## rs-ZnO with 2.08% Hf and 2.08% charge-compensating vacancies on the cation sites, zero stress, one Zn46HfO48 special quasirandom structure (SQS)
GGA-PBEsol results
remark: the same calculation in r2SCAN+rVV10 missed its lab check
energy difference from the wurtzite phase, E − E_wurtzite: 182.1 meV per formula unit

## layered hexagonal (held flat) AlN with Zn on 12.5% of the cation sites and Ge on 12.5% of the cation sites, stress-free, one quasi-random Al36Zn6Ge6N48 cell
LDA results
remark: not checked against measurements
energy difference from the wurtzite phase, E − E_wurtzite: 266.3 meV per formula unit

## ZB Al0.67Sc0.33N containing 4.17% zinc and 4.17% silicon (cation basis), zero stress, one Al28Sc16Si2Zn2N48 special quasirandom structure (SQS)
LDA results
remark: not checked against measurements
energy difference from the wurtzite phase, E − E_wurtzite: 90.0 meV per formula unit

## In-doped zinc-blende ZnO (12.5% of cation sites) with 6.25% compensating cation vacancies, zero stress, one Zn39In6O48 special quasirandom structure (SQS)
LDA results
remark: not checked against measurements
energy difference from the wurtzite phase, E − E_wurtzite: 19.8 meV per formula unit

## layered hexagonal (held flat) Zn0.67Mg0.33O with Zr on 4.17% of the cation sites and compensating vacancies on 4.17% of the cation sites, stress-free, one quasi-random Zn28Mg16Zr2O48 cell
LDA results
remark: not checked against measurements
energy difference from the wurtzite phase, E − E_wurtzite: 19.2 meV per formula unit

## zinc blende GaN:As with As on 2.08% of anion sites, no applied stress or strain, modeled with a Ga48N47As cell
LDA results
remark: not checked against measurements
energy difference from the wurtzite phase, E − E_wurtzite: 8.0 meV per formula unit

## layered hexagonal (held flat) Al0.67Sc0.33N with Ca on 4.17% of the cation sites and Ti on 4.17% of the cation sites, stress-free, one quasi-random Al28Sc16Ti2Ca2N48 cell
HSE06 on r2SCAN+rVV10 geometries results
remark: not checked against measurements
energy difference from the wurtzite phase, E − E_wurtzite: 55.0 meV per formula unit

## rock salt-type GaN:Ca,Nb (8.33% Ca, 4.17% Nb, relative to all cations), zero stress, one Ga42Ca4Nb2N48 special quasirandom structure (SQS)
LDA results
remark: the same calculation in r2SCAN+rVV10 missed its lab check
energy difference from the wurtzite phase, E − E_wurtzite: 655.0 meV per formula unit

## rock salt AlN with Li on 2.08% of the cation sites and Hf on 4.17% of the cation sites, stress-free, one quasi-random Al45Hf2LiN48 cell
LDA results
remark: the same calculation in r2SCAN+rVV10 missed its lab check
energy difference from the wurtzite phase, E − E_wurtzite: 157.7 meV per formula unit

## layered hexagonal GaN co-doped with 25 cat% Zn and 8.33 cat% W, held flat, zero stress, one Ga32Zn12W4N48 special quasirandom structure (SQS)
r²SCAN results
remark: not checked against measurements; a structure has almost no gap, so the k-mesh may be too coarse
energy difference from the wurtzite phase, E − E_wurtzite: 347.2 meV per formula unit

## zinc blende ZnO with Mn on 4.17% of the cation sites, stress-free, one quasi-random Zn46Mn2O48 cell
GGA-PBEsol results
remark: not checked against measurements
energy difference from the wurtzite phase, E − E_wurtzite: 12.1 meV per formula unit

## layered hexagonal AlN co-doped with 4.17 cat% Li and 4.17 cat% Ta, held flat, zero stress, one Al44Li2Ta2N48 special quasirandom structure (SQS)
r²SCAN results
remark: not checked against measurements
energy difference from the wurtzite phase, E − E_wurtzite: 163.7 meV per formula unit

## rock salt AlN with Sr on 4.17% of the cation sites and Ti on 4.17% of the cation sites, stress-free, one quasi-random Al44Sr2Ti2N48 cell
r2SCAN+rVV10 results
remark: this method missed its lab check
energy difference from the wurtzite phase, E − E_wurtzite: 357.6 meV per formula unit

## zincblende AlN with 4.17% of the cations replaced by Si and 4.17% of the anions by C, zero stress, one Al46Si2C2N46 special quasirandom structure (SQS)
LDA results
remark: not checked against measurements
energy difference from the wurtzite phase, E − E_wurtzite: 44.0 meV per formula unit

## layered hexagonal (held flat) AlN with Sb on 4.17% of the cation sites, stress-free, one quasi-random Al46Sb2N48 cell
LDA results
remark: not checked against measurements
energy difference from the wurtzite phase, E − E_wurtzite: 231.6 meV per formula unit

## h-BN-like ZnS with 33.3% Cd substitution on the cation sublattice, layers constrained to be planar, zero stress, one Zn32Cd16S48 special quasirandom structure (SQS)
r2SCAN+rVV10 results
remark: not checked against measurements
energy difference from the wurtzite phase, E − E_wurtzite: 288.9 meV per formula unit

## rock salt ZnO with Ca on 41.7% of the cation sites, stress-free, one quasi-random Zn28Ca20O48 cell
HSE06 on r2SCAN+rVV10 geometries results
remark: the same calculation in r2SCAN+rVV10 missed its lab check
energy difference from the wurtzite phase, E − E_wurtzite: 54.8 meV per formula unit

## h-BN-like ZnO with 8.33% Mn substitution on the cation sublattice, layers constrained to be planar, zero stress, one Zn44Mn4O48 special quasirandom structure (SQS)
LDA results
remark: not checked against measurements; a structure has almost no gap, so the k-mesh may be too coarse
energy difference from the wurtzite phase, E − E_wurtzite: 115.3 meV per formula unit

## ZB AlN containing 8.33% strontium and 8.33% silicon (cation basis), zero stress, one Al40Sr4Si4N48 special quasirandom structure (SQS)
HSE06 on r2SCAN+rVV10 geometries results
remark: not checked against measurements
energy difference from the wurtzite phase, E − E_wurtzite: 30.6 meV per formula unit

## ZB GaN containing 25% strontium and 25% titanium (cation basis), zero stress, one Ga24Sr12Ti12N48 special quasirandom structure (SQS)
LDA results
remark: not checked against measurements
energy difference from the wurtzite phase, E − E_wurtzite: 129.2 meV per formula unit

## layered hexagonal GaN co-doped with 4.17 cat% Zn and 4.17 cat% Sn, held flat, zero stress, one Ga44Zn2Sn2N48 special quasirandom structure (SQS)
r2SCAN+rVV10 results
remark: not checked against measurements
energy difference from the wurtzite phase, E − E_wurtzite: 462.3 meV per formula unit

## rock salt-type Al0.67Sc0.33N:Ca,Si (2.08% Ca, 2.08% Si, relative to all cations), zero stress, one Al30Sc16SiCaN48 special quasirandom structure (SQS)
r²SCAN results
remark: the same calculation in r2SCAN+rVV10 missed its lab check
energy difference from the wurtzite phase, E − E_wurtzite: 172.1 meV per formula unit

## rock salt-type AlN:Sr,Sn (8.33% Sr, 8.33% Sn, relative to all cations), zero stress, one Al40Sr4Sn4N48 special quasirandom structure (SQS)
HSE06 on r2SCAN+rVV10 geometries results
remark: the same calculation in r2SCAN+rVV10 missed its lab check
energy difference from the wurtzite phase, E − E_wurtzite: 439.4 meV per formula unit

## B1-phase ZnS with Mg occupying 16.7% of cation sites, zero stress, one Zn40Mg8S48 special quasirandom structure (SQS)
HSE06 on r2SCAN+rVV10 geometries results
remark: the same calculation in r2SCAN+rVV10 missed its lab check
energy difference from the wurtzite phase, E − E_wurtzite: 517.6 meV per formula unit

## ZB GaN containing 12.5% beryllium and 12.5% titanium (cation basis), zero stress, one Ga36Be6Ti6N48 special quasirandom structure (SQS)
HSE06 on r2SCAN+rVV10 geometries results
remark: not checked against measurements
energy difference from the wurtzite phase, E − E_wurtzite: 2.2 meV per formula unit

## layered hexagonal (held flat) GaN with Dy on 4.17% of the cation sites, stress-free, one quasi-random Ga46Dy2N48 cell
LDA results
remark: not checked against measurements
energy difference from the wurtzite phase, E − E_wurtzite: 450.0 meV per formula unit

## ZB Al0.75Sc0.25N containing 2.08% magnesium and 2.08% hafnium (cation basis), zero stress, one Al34Sc12HfMgN48 special quasirandom structure (SQS)
HSE06 on r2SCAN+rVV10 geometries results
remark: not checked against measurements
energy difference from the wurtzite phase, E − E_wurtzite: 114.3 meV per formula unit

## ZB GaN containing 4.17% strontium and 4.17% germanium (cation basis), zero stress, one Ga44Sr2Ge2N48 special quasirandom structure (SQS)
r²SCAN results
remark: not checked against measurements
energy difference from the wurtzite phase, E − E_wurtzite: 32.6 meV per formula unit

## layered hexagonal ZnS with buckling suppressed by constraint, relaxed lattice, no epitaxial constraint
GGA-PBEsol results
remark: not checked against measurements
energy difference from the wurtzite phase, E − E_wurtzite: 341.2 meV per formula unit

## layered hexagonal AlN co-doped with 25 cat% Be and 25 cat% Si, held flat, zero stress, one Al24Be12Si12N48 special quasirandom structure (SQS)
r2SCAN+rVV10 results
remark: not checked against measurements
energy difference from the wurtzite phase, E − E_wurtzite: 366.6 meV per formula unit

## layered hexagonal (held flat) GaN with Be on 12.5% of the cation sites and Sn on 12.5% of the cation sites, stress-free, one quasi-random Ga36Be6Sn6N48 cell
r²SCAN results
remark: not checked against measurements
energy difference from the wurtzite phase, E − E_wurtzite: 413.1 meV per formula unit

## rock salt Al0.67Sc0.33N with C on 2.08% of the anion sites and O on 2.08% of the anion sites, stress-free, one quasi-random Al32Sc16CN46O cell
r2SCAN+rVV10 results
remark: this method missed its lab check
energy difference from the wurtzite phase, E − E_wurtzite: 108.6 meV per formula unit